DFT results

Crystal, Space group, Case, Functional, Remark, Result
K6Si2O7, P21/c, uniaxial strain ε = +0.8% along [010], r2SCAN, -, strain energy 0.210 meV/atom; applied uniaxial stress (σ > 0 for tension) 0.495 GPa
Hf4ZrC4O, R3m, "[1-100] axis strained by +1.6%, remaining dimensions unchanged", optB88-vdW, -, DOS within ~0.2 eV of EF 0.278 states/eV per atom
PbInNH2, P-6m2, on the lattice of CaInNH2, TPSS, doubtful, DOS within ~0.2 eV of EF 0.123 states/eV per atom
ZrSSe, P-3m1, -, LDA, -, C44 13.60 GPa; Voigt-Reuss-Hill Poisson ratio ν_VRH 0.217
lithium niobate (LiNbO3), C2/m, -, LDA, -, total-energy difference E − E_R-3c 40.95 meV/atom
InGaN2, P3m1, -, PBE+D3(BJ), -, formation energy per atom -0.18 eV atom⁻¹
Cs2InSbBr6, Fm-3m, -, r2SCAN, -, bulk modulus B0 17 GPa
Rb4TiSe4, P-43m, -, r2SCAN, -, calculated electronic band gap 2.51 eV
Zr3HfO8, P-4m2, +1.5% biaxial strain in the (001) plane, HSE06@PBE, -, calculated electronic band gap 5.87 eV
CuPt-ordered InGaSb2, -, -, WC, -, mean atomic volume 32.2 Å³ per atom
indium antimonate (InSbO4), P-4m2, at 2 GPa, MACE-MPA-0 (machine-learned potential), -, mean atomic volume 11.5 Å³ per atom
MgCd5Se3Te3, P3m1, -, PET-OMat-S (machine-learned potential), -, bulk modulus B0 39 GPa
Zr2WMoS8, P3m1, -, vdW-DF-C09, doubtful, DOS within ~0.4 eV of EF 0.163 states/eV per atom
Li2TaNbO6, P4/m, -, PBEsol, -, mean atomic volume 11.3 Å³ per atom
CsAu3O2, P-3m1, "-2.25% biaxial strain in the (10-10) plane, other dimensions held", PBE, -, mh* (harmonic average over directions) 0.572 m_e; strain energy 2.598 meV/atom; mean in-plane stress (negative in compression) -0.501 GPa
In2STe2, -, sheet, PBE, doubtful, E_vac − EF 5.67 eV
CsRbNiF6, F-43m, -, MACE-MPA-0 (machine-learned potential), without LO-TO splitting, top zone-centre optical mode 502 cm^-1
WCoAs, P4/nmm, on the lattice of MnCoAs, LDA, -, nearest-neighbor distance averaged over all atoms 2.286 Å; mean distance between the tungsten site and the 9 closest atoms 2.621 Å
BaPbTi2O6, P4mm, -, PBEsol, -, mean atomic volume 12.4 Å³ per atom
Pb2GaSbO6, P4/mmm, -, PBE, -, electron band mass 0.20 m_e
SrPbTi2O6, Amm2, -3% equibiaxial strain in (001), SevenNet-l3i5+D3(BJ) (machine-learned potential), -, strain energy 11.46 meV/atom; mean in-plane stress (negative in compression) -2.312 GPa
Cu2ScGaO4, P-3m1, -, WC, -, mean atomic volume 11.7 Å³ per atom
Mg2PCl, P-6m2, -, PBE, doubtful, mh* (harmonic average over directions) 0.649 m_e
Hf2ZrTi2N5, R3m, -, PET-OMat-S (machine-learned potential), -, "C44 166.7 GPa; Voigt-Reuss-Hill Poisson ratio ν_VRH 0.259; longitudinal wave speed cL in a polycrystal 6.911 km/s; speed of sound (shear waves, polycrystal) 3.941 km/s; Debye temperature from elastic constants 587.1 K"
Ba2LaTaO6, R-3, "+4.5% biaxial strain in the (0001) plane, other dimensions held", PW91, doubtful, mh* (harmonic average over directions) 2.791 m_e
WMoTe4, -, two-dimensional crystal, PBE+rVV10L, -, electron affinity χ 3.64 eV
ScInN2, P4/mmm, -0.5% uniaxial strain along [001], LDA, -, strain energy 0.295 meV/atom; applied uniaxial stress (σ > 0 for tension) -1.372 GPa
Pb3ZrTi2O9, Pm, uniaxial strain ε = +0.8% along [001], PBEsol, -, mean atomic volume 13.2 Å³ per atom
AlIn3N4, Cm, -2.25% equibiaxial strain in (010), r2SCAN, -, mean atomic volume 13.9 Å³ per atom
Sc2AlN3, Immm, +0.5% equibiaxial strain in (001), MS2, -, mean atomic volume 10.6 Å³ per atom
Ba3HfO5, I4/mcm, -, LDA, -, mass density 7.118 g/cm³; nearest-neighbor distance averaged over all atoms 2.257 Å; unit-cell edge length c 12.22 Å; mean distance between the hafnium site and the 4 closest atoms 1.922 Å
SnPtS2Se2, -, "two-dimensional crystal, +1.2% equibiaxial in-plane strain", GLLB-SC, -, mh* (harmonic average over directions) 0.496 m_e